Computed values

According to SevenNet-0 (machine-learned potential), Cs₂Ru₄AsP₃ (Amm2, #38) has a Voigt–Reuss–Hill shear modulus of 17.94 GPa, an aggregate Young's modulus Y (VRH) of 47.59 GPa, a highest zone-center phonon frequency of the computed cell of 332.7 cm-1, an E_mix (ref. CsRu₂As₂ and CsRu₂P₂, both I4/mmm) of 4.656 meV atom⁻¹, a Poisson's ratio (Hill) of 0.327 and a longitudinal sound speed in the polycrystalline material of 3.443 km s⁻¹.
According to rev-vdW-DF2, MnNiZn₆ (P4/mmm, #123) has a N(E) within ~0.4 eV of EF of 0.405 states/eV per atom, a near-EF spin polarization of -10.16 % and a highest spin moment of any atom of 2.785 Bohr magnetons.
According to r2SCAN+SOC, Mo_Ti in TiNi₄Cu (F4̄3m, #216) (1 out of 4) has a substitutional energy of 1.83 eV.
According to hybrid DFT (HSE06), a (100) surface slab of Fe₂Co₃Ni₂ (approximately 8 Å thick, indexed in the ordered unit cell, with Cu on the outermost Fe sites) has a computed bandgap of 0.00 eV.
According to DFT (r2SCAN), V_In⁰ in AgInGeSe₄ (I4̄, #82) (35 atoms per supercell, pure elements as reference) has a defect formation enthalpy ΔHf of 3.70 eV.
According to DFT (PBEsol), HfNb2Si2 (P4/mbm) has a N(E) within ~0.2 eV of EF of 0.222 states/eV per atom, a Voigt–Reuss–Hill shear modulus of 127.7 GPa, an aggregate Young's modulus Y (VRH) of 313.0 GPa, a C11 of 379.1 GPa, a C12 of 94.68 GPa and a C13 of 111.3 GPa.
According to LDA+U, As_O (site 1 of 4) in TaVO₅ (Pnma, #62) (1 out of 20) (remark: doubtful) has a computed largest eigenvalue gap in the neighborhood of the Fermi level of 0.812 eV.
At the DFT (PBEsol) level, V_Ni⁰ in RuNi₄ (I4/m, #87) (30-atom cell, Ru-rich growth conditions) shows a defect formation enthalpy ΔHf of 1.88 eV.
At the PET-OMat-S (machine-learned potential) level, Ta₂Ti₃NbW₈Cr₂ (Pm, #6) shows a bulk modulus B of 219 GPa.
According to DFT (r2SCAN), MoW₃Os₂Te₈ (P1, #1) has a cell volume per atom of 26.0 Å^3/atom.
According to vdW-DF-cx, ScInCr₂O₈ (P3̄m1, #164) has a reciprocal of the direction-averaged inverse hole effective mass of 2.311 m0.
According to hybrid DFT (HSE06), La₂AuAl₇ (P4mm, #99) has a N(E) within ~0.4 eV of EF of 0.302 states/eV per atom.
According to DFT (PBEsol), ErAu₄(110) (I4/m, #87) (t_film = 9.4 Å) has a total magnetic moment per atom of 0.51 μB/atom.
According to DFT (r2SCAN), Cu substituting for Mg (site 2 of 2) in Mg6CdZnO8 (Cmmm) (1 in 12) has a substitutional energy of 4.83 eV.
At the optPBE-vdW level, a neutral Si vacancy (next to 2 Hf, 9 Si and 3 Ti) in Hf2TiNbSi8 (C222) (36-atom cell, from the pure elements) (remark: doubtful: it includes the strain energy of another functional's geometry) shows a defect formation enthalpy ΔHf of 1.79 eV.
At the hybrid DFT (HSE06) level, Hf_Nb in NbVSb₄ (Cm, #8) (1 out of 6) shows a substitutional energy of -0.13 eV.
At the DFT (PBEsol) level, Ti2Rh2ZnCu (C2/m) shows a heat of formation of -0.50 eV atom⁻¹.
According to hybrid DFT (HSE06), Ga₄Al₃P₇ (I4̄m2, #119) has a heat of formation of -0.61 eV atom⁻¹.
At the DFT (r2SCAN) level, the (100) surface of Cr8N (P42/mnm) (16.5 Å film) shows a surface energy γ of 3.27 J/m2.
At the hybrid DFT (HSE06) level, WMoGe₂(112̄0) (P6̄m2, #187) (t_film = 6.3 Å) shows a work function of 4.43 eV.
At the hybrid DFT (HSE06) level, Sc_La (next to 7 Ga) in La₄RhGa₃ (Pmm2, #25) (1 out of 16) shows a N(E) within ~0.4 eV of EF of 0.705 states/eV per atom.
According to DFT (r2SCAN), Ba₅AgZn₄ (P4/mmm, #123) has a heat of formation of -0.16 eV atom⁻¹.
At the DFT (r2SCAN) level, V_Hf⁰ in HfTi₄C₂N₃ (R3m, #160) (40-atom supercell) shows a mean radial displacement of the defect's first coordination shell (positive outward) of 0.068 Å and a max. displacement of host atoms of 0.096 Å.
According to DFT (r2SCAN), V_O⁰ in Ra₂CuPoO₆ (Fm3̄m, #225) (40-atom supercell) has a max. displacement of host atoms of 0.231 Å.
According to hybrid DFT (HSE06), BaSr₂Sc₂O₆ (I4/mmm, #139) has a cell volume per atom of 15.7 Å^3/atom.
At the WC level, WCo₄Al (P3̄m1, #164) shows a computed bandgap of 0.00 eV.
At the DFT (r2SCAN) level, La₂Au₆Al(112̄0) (P3̄m1, #164) (t_film = 6.3 Å) shows a N(E) within ~0.2 eV of EF of 0.462 states/eV per atom.
According to DFT (r2SCAN), LuCuO₂(112̄0) (R3̄m, #166) (t_film = 5.1 Å) has a surface energy γ of 1.31 J/m2.
At the r2SCAN-L level, Ge_Ti in rock-salt titanium monocarbide (1 out of 16) shows a N(E) within ~0.4 eV of EF of 0.167 states/eV per atom.
According to hybrid DFT (HSE06), Rb₂LiRhBr₆(101̄0) (P3̄m1, #164) (t_film = 12.6 Å) has a computed bandgap of 3.12 eV.
At the hybrid DFT (HSE06) level, SrPtZn (P6̄2m, #189) shows a computed bandgap of 0.00 eV.
At the DFT (PBEsol) level, the (10-10) surface of Mg2Ag3In (P-3m1) (16.2 Å film) shows a surface energy γ of 0.96 J/m2.